Computed values

formula, case, method, remark, result
second transition state in the aqueous cleavage of the B-O bond of B(OH)2-OPO(OH)2 (a cluster model of borophosphosilicate glass) by HF with H3O⁺, "3 further explicit waters, etchant at 1 mol/L, its parts already together, associative path; at this point: B-O breaks", B3LYP-D4/C-PCM, -, B-O distance (bond to the leaving group) 2.031 Å; magnitude of the imaginary frequency 182 cm-1
second transition state in the aqueous cleavage of the B-O bond of B(OH)2-OPO(OH)2 (a cluster model of borophosphosilicate glass) by F⁻, "3 further explicit waters, etchant at 1 mol/L, associative path; at this point: B-O breaks", B3LYP-D4/C-PCM, -, B-O distance (bond to the leaving group) 2.117 Å; magnitude of the imaginary frequency 138 cm-1
second transition state in the aqueous cleavage of the B-O bond of [B(OH)3-OH]⁻ by HF, "3 further explicit waters, etchant at 1 mol/L, dissociative path; at this point: B-F forms", B3LYP-D4/C-PCM, -, B-O distance (bond to the leaving group) 3.551 Å; magnitude of the imaginary frequency 238 cm-1; B-F distance (forming bond) 1.938 Å; angle between the forming bond and the bond to the leaving group 83 degrees
second transition state in the aqueous cleavage of the B-O bond of B(OH)2-OPO(OH)2 (a cluster model of borophosphosilicate glass) by water, "3 further explicit waters, in pure water, associative path; at this point: H transfer", B3LYP-D4/C-PCM, -, B-O distance (bond to the leaving group) 1.512 Å; magnitude of the imaginary frequency 418 cm-1
the intermediate in the aqueous cleavage of the B-O bond of [B(OH)2F-OSiH3]⁻ (a cluster model of borosilicate glass) by OH⁻, "3 further explicit waters, etchant at 1 mol/L, dissociative path; at this point: with the bond broken and nothing in its place", B3LYP-D4/C-PCM, continuum solvation is poor at so high a charge, B-O distance (bond to the leaving group) 3.502 Å
first intermediate in the aqueous cleavage of the B-O bond of B(OH)2-OSi(OH)3 (a cluster model of borosilicate glass) by water (helped by ethylenediamine), "3 further explicit waters, etchant at 1 mol/L, associative path; at this point: adduct", B3LYP-D4/C-PCM, -, B-O distance (bond to the leaving group) 1.429 Å
second transition state in the aqueous cleavage of the B-O bond of B(OH)2-OPO(OH)2 (a cluster model of borophosphosilicate glass) by acid hydrolysis with H3O⁺, "3 further explicit waters, etchant at 1 mol/L, associative path; at this point: H transfer", B3LYP-D4/C-PCM, -, B-O distance (bond to the leaving group) 1.524 Å; magnitude of the imaginary frequency 522 cm-1
aqueous [B(OH)F2-OSiH3]⁻, "dash indicates the target bond, before onset of attack", B3LYP-D4/C-PCM, continuum solvation is poor at so high a charge, B-O distance (bond to the leaving group) 1.451 Å
first transition state in the aqueous cleavage of the B-O bond of [B(OH)2F-OSiH3]⁻ (a cluster model of borosilicate glass) by H3PO4, "3 further explicit waters, etchant at 1 mol/L, dissociative path; at this point: B-O breaks and H transfer", B3LYP-D4/C-PCM, -, B-O distance (bond to the leaving group) 1.902 Å; magnitude of the imaginary frequency 229 cm-1
gaseous B(OH2), name: aquaboron, ωB97X-D3(BJ), the neutral has a lower form, B-O distance 1.761 Å
intermediate in the aqueous cleavage of the B-O bond of [B(OH)3-OSiH3]⁻ (a cluster model of borosilicate glass) by acid hydrolysis with H3O⁺, "3 further explicit waters, etchant at 1 mol/L, dissociative path; at this point: with the bond broken and nothing in its place", B3LYP-D4/C-PCM, -, B-O distance (bond to the leaving group) 4.109 Å
first transition state in the aqueous cleavage of the B-O bond of [B(OH)3-OSiH3]⁻ (a cluster model of borosilicate glass) by acid hydrolysis with H3O⁺, "3 further explicit waters, etchant at 1 mol/L, dissociative path; at this point: B-O breaks", B3LYP-D4/C-PCM, -, B-O distance (bond to the leaving group) 1.876 Å; magnitude of the imaginary frequency 199 cm-1
the first transition state in the aqueous cleavage of the B-O bond of [B(OH)2F-OSiH3]⁻ (a cluster model of borosilicate glass) by water (helped by H3PO4), "3 further explicit waters, etchant at 1 mol/L, dissociative path; at this point: B-O breaks", B3LYP-D4/C-PCM, -, B-O distance (bond to the leaving group) 1.969 Å; magnitude of the imaginary frequency 224 cm-1
the first transition state in the aqueous cleavage of the B-O bond of B(OH)2-OB(OH)2 (a cluster model of B2O3) by HF with H3O⁺, "3 further explicit waters, etchant at 1 mol/L, its parts already together, associative path; at this point: B-F forms and 3 H transfers", B3LYP-D4/C-PCM, -, B-O distance (bond to the leaving group) 1.396 Å; magnitude of the imaginary frequency 398 cm-1; B-F distance (forming bond) 1.909 Å; angle between the forming bond and the bond to the leaving group 99 degrees
first transition state in the aqueous cleavage of the B-O bond of [B(OH)F2-OSiH3]⁻ (a cluster model of borosilicate glass) by HF with H3O⁺, "3 further explicit waters, etchant at 1 mol/L, its parts already together, dissociative path; at this point: B-O breaks and 2 H transfers", B3LYP-D4/C-PCM, -, B-O distance (bond to the leaving group) 2.248 Å; magnitude of the imaginary frequency 83 cm-1
the intermediate in the aqueous cleavage of the B-O bond of [B(OH)3-OSiH3]⁻ (a cluster model of borosilicate glass) by HF with H3O⁺, "3 further explicit waters, etchant at 1 mol/L, its parts already together, dissociative path; at this point: with the bond broken and nothing in its place", B3LYP-D4/C-PCM, -, B-O distance (bond to the leaving group) 3.514 Å